Simulation summary

Calculations on monoclinic Ta11WSi24(130) surface [#5] with r2SCAN yield an E_surf of 2.29 J m⁻².
Calculations on Li2GeTe3 [Cmc21] with r2SCAN+rVV10 yield an E_f of -0.58 eV per atom.
With r2SCAN+rVV10, we obtain for orthorhombic HgCdTeSe [#24] an E_f of -0.40 eV per atom.
With r2SCAN, we obtain for monoclinic LaAuO3 [#12] a crystallographic density Dx of 8.33 g cm⁻³, a formation energy ΔEcp relative to the most competing phases of 31 meV/atom and a cohesive energy of the solid of 5.23 eV per atom.
With LDA, we obtain for the (01-12) surface of Zr8C4O3 [R-3m] an E_surf of 1.91 J m⁻².
Calculations on orthorhombic TiNb2C2 [#70] with r2SCAN yield an E_f of -0.74 eV per atom.
With HSE06, we obtain for orthorhombic CdZn4Se4S [#44] an E_f of -0.86 eV per atom.
With HSE06, we obtain for hexagonal Bi2Si3O9 [#176] a theoretical Eg^dir of 5.27 eV, a theoretical SOC-corrected band gap of 4.97 eV, a crystallographic density Dx of 5.45 g cm⁻³ and a formation energy ΔEcp relative to the most competing phases of 6 meV/atom.